Simulation summary

- ZrTi3N4 in I4/mmm: r2SCAN+SOC N(E) within ~0.2 eV of E$_{F}$ 0.416 states/eV per atom
- Ra$_{2}$YMoO$_{6}$ in Fm$\bar{3}$m, +0.75% isotropic strain within the (001) plane: DFT-PBEsol N(E) within ~0.2 eV of E$_{F}$ 0.355 states/eV per atom, total energy per atom referenced to zero strain 1.666 meV per atom, mean in-plane stress σ$_{∥}$ (positive = tensile) 2.314 GPa
- MnCo2Al in Fm-3m, -0.8% biaxial strain in the (001) plane: DFT (LDA) N(E) within ~0.2 eV of E$_{F}$ 0.551 states/eV per atom, mean Fermi speed 1.550 10⁵ m/s, near-E$_{F}$ spin polarization 85.71 %, maximum spin magnetic moment on a single atom 2.483 Bohr magnetons
- CaNi2Ge2 in I4/mmm: WC N(E) within ~0.2 eV of E$_{F}$ 0.615 states/eV per atom
- Cr4Ru in I4/m, +1% biaxial strain in the (001) plane: WC N(E) within ~0.2 eV of E$_{F}$ 1.179 states/eV per atom
- ordered Sn$_{0.5}$Ge$_{2.5}$C in R3m, +1.5% isotropic strain within the (0001) plane: TPSS N(E) within ~0.2 eV of E$_{F}$ 0.092 states/eV per atom
- ZrNi$_{6}$Al in P4/mmm, +3% (110) biaxial strain, out-of-plane dimension fixed: vdW-DF-cx N(E) within ~0.2 eV of E$_{F}$ 0.816 states/eV per atom
- In$_{2}$AsN in P4/mmm, P = 8 GPa: AM05 N(E) within ~0.2 eV of E$_{F}$ 0.417 states/eV per atom, mean Fermi speed 5.548 10⁵ m/s
- Rh$_{2}$PdZn$_{3}$ in P4/mmm, +0.5% isotropic strain within the (100) plane: vdW-DF2 N(E) within ~0.2 eV of E$_{F}$ 0.470 states/eV per atom, total energy per atom referenced to zero strain 0.242 meV per atom, mean in-plane stress σ$_{∥}$ (positive = tensile) 0.681 GPa
- In4AlAs2Bi3 in Imm2: r2SCAN+rVV10+SOC N(E) within ~0.2 eV of E$_{F}$ 0.045 states/eV per atom
- HgTe in P6$_{3}$/mmc: DFT (LDA) N(E) within ~0.2 eV of E$_{F}$ 0.462 states/eV per atom, mean Fermi speed 6.588 10⁵ m/s
- CaZnN in P4$_{2}$/mmc: DFT-PBEsol N(E) within ~0.2 eV of E$_{F}$ 0.417 states/eV per atom, G$_{H}$ 46.49 GPa, Hill-averaged Young's modulus 116.6 GPa, elastic stiffness constant C$_{11}$ 171.1 GPa, elastic stiffness constant C$_{12}$ 62.40 GPa, elastic stiffness constant C$_{13}$ 39.81 GPa
- Sn$_{3}$Se$_{2}$ in I4/mmm: LAK N(E) within ~0.2 eV of E$_{F}$ 0.314 states/eV per atom
- MgPdTe in F$\bar{4}$3m: DFT-HSE06 N(E) within ~0.2 eV of E$_{F}$ 0.025 states/eV per atom
- Y$_{2}$RuPtZn in Imm2: optB88-vdW N(E) within ~0.2 eV of E$_{F}$ 0.528 states/eV per atom
- ScPdAgZn in F-43m: WC N(E) within ~0.2 eV of E$_{F}$ 0.525 states/eV per atom, mean Fermi speed 6.182 10⁵ m/s
- Ge$_{4}$Si$_{3}$C in Pm, -3.6% (100) biaxial strain, out-of-plane dimension fixed: HSE12 N(E) within ~0.2 eV of E$_{F}$ 0.053 states/eV per atom, total energy per atom referenced to zero strain 39.37 meV per atom, mean in-plane stress σ$_{∥}$ (positive = tensile) -10.18 GPa
- CdPd$_{5}$As in P4/mmm: PBEsol+SOC N(E) within ~0.2 eV of E$_{F}$ 0.381 states/eV per atom
- MoN in P6$_{3}$/mmc: optB88-vdW N(E) within ~0.2 eV of E$_{F}$ 0.383 states/eV per atom
- SrPdAuSi$_{2}$ in I$\bar{4}$m2, +2.4% axial strain in the [110] direction: r2SCAN+SOC N(E) within ~0.2 eV of E$_{F}$ 0.408 states/eV per atom, total energy per atom referenced to zero strain 2.697 meV per atom, axial stress under uniaxial loading (tensile positive) 1.883 GPa
- AgHg2AlO4 in I-42m: DFT (LDA) N(E) within ~0.2 eV of E$_{F}$ 0.273 states/eV per atom
- SrCa3Rh in Pm-3m: BEEF-vdW N(E) within ~0.2 eV of E$_{F}$ 0.888 states/eV per atom, G$_{H}$ 14.73 GPa, Hill-averaged Young's modulus 36.92 GPa, elastic stiffness constant C$_{11}$ 50.29 GPa, elastic stiffness constant C$_{12}$ 12.24 GPa, elastic stiffness constant C$_{44}$ 12.40 GPa
- Nb$_{4}$TaC$_{2}$N$_{3}$ in P$\bar{6}$m2: r2SCAN+SOC N(E) within ~0.2 eV of E$_{F}$ 0.419 states/eV per atom
- Zr$_{4}$CoCu in Cmmm: DFT (LDA) N(E) within ~0.2 eV of E$_{F}$ 0.779 states/eV per atom